When AuRbSSe in Pmc2₁ is calculated with r²SCAN+rVV10 (remark: doubtful: it includes the strain energy of another functional's geometry), the enthalpy of mixing ΔH_mix from the P4/mbm end members RbAuS₂ and RbAuSe₂ is 3.519 meV/atom. We ran hybrid DFT (HSE06) on ordered RbAuSe₁.₅S₀.₅ in Amm2 (remark: doubtful: it includes the strain energy of another functional's geometry) and found that its enthalpy of mixing ΔH_mix from the P4/mbm end members RbAuS₂ and RbAuSe₂ is 4.114 meV/atom.